Calculated properties

LiBaP in P-6m2
functional: r²SCAN+rVV10
gap slope with pressure: -16.1 meV/GPa
calculated gap slope with log volume: 0.67 eV
calculated least direct gap slope with log volume: 0.67 eV
hydrostatic bulk modulus: 41.5 GPa

BiFe2InO6 (bismuth iron indium oxide) in R3, no. 146
functional: r²SCAN+U
gap slope with pressure: 8.6 meV/GPa
calculated gap slope with log volume: -1.31 eV
calculated least direct gap slope with log volume: -1.31 eV
log moment slope with log volume: 0.15
hydrostatic bulk modulus: 152 GPa

Ta3SeI7 in P63mc
functional: r²SCAN+rVV10
gap slope with pressure: -2.7 meV/GPa
calculated gap slope with log volume: 0.07 eV
calculated least direct gap slope with log volume: -0.03 eV
hydrostatic bulk modulus: 27.3 GPa

SrTi4O8 (strontium titanium oxide) in P-1, no. 2
functional: r²SCAN+U
gap slope with pressure: -37.3 meV/GPa
calculated gap slope with log volume: 2.89 eV
calculated least direct gap slope with log volume: 2.47 eV
log moment slope with log volume: 0.23
hydrostatic bulk modulus: 77.5 GPa